Simulation summary

Compound; System; Functional; Remark; Morse-estimated fundamental ν01 [cm⁻¹]
a-SiO2 with OSi(CH3)3 and OH surface densities of 2.1 and 2.1 nm⁻²; band of the O-H stretch of hydrogen-bonded OH bonded to Si (one mode per cell), cell area 1.5 nm²; r2SCAN+rVV10; "such values missed their lab check in r2SCAN+rVV10; one small patch, and a learned potential made the glass; rough for a hydrogen-bonded group"; 3274
hydroxylated rutile SnO2(110), with 4.7 terminal OH and 4.7 bridging OH per nm²; band of the O-H stretch of hydrogen-bonded OH bonded to two Sn (6 modes per cell), cell area 1.3 nm²; r2SCAN+rVV10; "such values missed their lab check in r2SCAN+rVV10; rough for a hydrogen-bonded group"; 2617
β-Si3N4(0001) with 6.0 NH2 and 6.0 NH per nm²; band of the antisymmetric N-H stretch of weakly hydrogen-bonded NH2 bonded to Si (2 modes per cell) at the reacting site before the step N-H* + SiMe3Cl → N-SiMe2Cl* + CH4, 1.5 nm² cell; r2SCAN+rVV10; "such values missed their lab check in r2SCAN+rVV10; rough for a hydrogen-bonded group"; 3441
hydroxylated α-Al2O3(0001), with 15.3 bridging OH per nm²; "band of the O-H stretch of hydrogen-bonded OH bonded to two Al (the higher in wavenumber of 2 such; one mode per cell) at the reacting site after the step O-H* + Hf(MeCp)2Me(OMe) → O-Hf(MeCp)2(OMe)* + CH4, 1.4 nm² cell"; r2SCAN+rVV10; "such values missed their lab check in r2SCAN+rVV10; the product may have lower forms; rough for a hydrogen-bonded group"; 3491
AlN(10-10), with one F on each top Al and one H on each top N; band of the N-H stretch of weakly hydrogen-bonded NH bonded to three Al (6 modes per cell), cell area 0.9 nm²; r2SCAN+rVV10; rough for a hydrogen-bonded group; 3200
hydroxylated (10-10)-oriented wurtzite ZnO surface with 3.0 × 10¹⁴ terminal OH, 3.0 × 10¹⁴ bridging OH and 3.0 × 10¹⁴ H2O per cm²; band of the antisymmetric O-H stretch of hydrogen-bonded OH2 bonded to Zn (4 modes per cell), cell area 1.3 nm²; r2SCAN+rVV10; "such values missed their lab check in r2SCAN+rVV10; rough for a hydrogen-bonded group"; 2658
HfO2(001) (monoclinic, hydroxylated, 7.6 bridging OH/nm²); band of the O-H stretch of hydrogen-bonded OH bonded to two Hf (3 modes per cell) at the reacting site before the step O-H* + HfCl4 → O-HfCl3* + HCl, cell area 1.1 nm²; r2SCAN+rVV10; "such values missed their lab check in r2SCAN+rVV10; rough for a hydrogen-bonded group"; 3210
GaN(10-10) fully covered with Ga–OH and N–H groups (one adsorbate per top-layer Ga or N); band of the O-H stretch of weakly hydrogen-bonded OH bonded to Ga (6 modes per cell), cell area 1.0 nm²; r2SCAN+rVV10; rough for a hydrogen-bonded group; 3515
hydroxylated monoclinic ZrO2(-111), with 2.3 terminal OH, 2.3 bridging OH and 2.3 H2O per nm²; band of the O-H stretch of hydrogen-bonded OH bonded to two Zr (3 modes per cell), 1.3 nm² cell; r2SCAN+rVV10; "such values missed their lab check in r2SCAN+rVV10; rough for a hydrogen-bonded group"; 3328
4H-SiC(0001), with one OH on each top Si atom; band of the O-H stretch of hydrogen-bonded OH bonded to Si (3 modes per cell) at the reacting site before the step O-H* + SiMe3(NMe2) → O-SiMe3* + HNMe2, 1.0 nm² cell; r2SCAN+rVV10; "an idealized termination; rough for a hydrogen-bonded group"; 3448
hydroxyl-bearing (111) face of In2O3 (bixbyite structure) with 3.4 OH per nm² in bridging sites; "band of the O-H stretch of weakly hydrogen-bonded OH bonded to three In (the higher in wavenumber of 2 such; one mode per cell) at the reacting site after the step O-H* + HfCl4 → O-HfCl3* + HCl, cell area 1.8 nm²"; r2SCAN+rVV10; "such values missed their lab check in r2SCAN+rVV10; the product may have lower forms; rough for a hydrogen-bonded group"; 3446